Simulation summary

| Compound | Symmetry | Theory | Hyperbolic window width [eV] | Average imaginary part of the interband relative permittivity (800–2500 nm) |
|---|---|---|---|---|
| Mg2Ni2Ge3 | C2/m | r2SCAN | 0.00 | 35 |